HfWAg [P4/nmm, No. 129] by r2SCAN => enthalpy of formation 0.0 eV per atom
Al4NP2As [Pmm2, No. 25] by mBEEF => enthalpy of formation -0.8 eV per atom
Mg2AlO4 [I4/mmm, No. 139] by r2SCAN+D3(BJ) (remark: doubtful: it includes the strain energy of another functional's geometry) => enthalpy of formation -2.6 eV per atom
In3GaN3Sb [P3m1, No. 156] by rev-vdW-DF2 => enthalpy of formation 0.0 eV per atom
WP4 [C2/c, No. 15] by rMS-RPBEl => enthalpy of formation -0.2 eV per atom
Pb3SnS3Te [Amm2, No. 38] by LDA (remark: doubtful: it includes the strain energy of another functional's geometry) => enthalpy of formation -0.5 eV per atom
Sb2SeTe2 [R3m] by LDA (remark: doubtful: it includes the strain energy of another functional's geometry) => enthalpy of formation -0.2 eV per atom
TiSn3S8 [P3m1, No. 156] by SevenNet-l3i5+D3(BJ) (machine-learned potential) => enthalpy of formation -0.7 eV per atom
CdZnS2 [Pna21, No. 33] by PBEsol+D3(BJ) (remark: doubtful: it includes the strain energy of another functional's geometry) => enthalpy of formation -0.8 eV per atom
Mg3Hg4STe6 [R3m, No. 160] by PBEsol+D3(BJ) (remark: doubtful: it includes the strain energy of another functional's geometry) => enthalpy of formation -0.4 eV per atom
PtNi3Al4 [Im-3m, No. 229] by RPA@PBEsol (remark: doubtful: it includes the strain energy of another functional's geometry) => enthalpy of formation -0.7 eV per atom
Pb6SnSTe6 [R3m, No. 160] by r2SCAN => enthalpy of formation -0.5 eV per atom
PbCd3S2Se2 [R3m, No. 160] by PBEsol => enthalpy of formation -0.5 eV per atom
CsCl-type yttrium antimonide by MS-PBEl => enthalpy of formation -0.9 eV per atom; vs experiment: YSb (NaCl type, Fm-3m): formation enthalpy = -53 kcal/mol, or -1.15 eV/atom
Pb2SiC [R3m, No. 160] by r2SCAN => enthalpy of formation 0.6 eV per atom
HfTi2Fe3Co3Ga3 [Imm2, No. 44] by PET-OMat-S (machine-learned potential) => enthalpy of formation -0.4 eV per atom
Rh5Al3 [Cmmm, No. 65] by PET-MAD-S 1.6 (machine-learned potential) => enthalpy of formation -0.8 eV per atom
Ba4AsTe3 [Pm-3m] by r2SCAN => enthalpy of formation -1.8 eV per atom
Y4Co2Sn5 [C2/m, No. 12] by MACE-MPA-0 (machine-learned potential) => enthalpy of formation -0.6 eV per atom
Ca2MnZnO2SeS [P3m1, No. 156] by HSE06 => enthalpy of formation -2.0 eV per atom
Au2CuSn4 [C2/m] by WC (remark: doubtful: it includes the strain energy of another functional's geometry) => enthalpy of formation -0.1 eV per atom
Pb5SSe4 [Immm] by HSE06 => enthalpy of formation -0.6 eV per atom
Sc4AlSeS2 [P2/m, No. 10] by LDA (remark: doubtful: it includes the strain energy of another functional's geometry) => enthalpy of formation -1.5 eV per atom
Ti2Mn2VFeAl2 [P-4m2] by vdW-DF-C09 (remark: doubtful: it includes the strain energy of another functional's geometry) => enthalpy of formation -0.2 eV per atom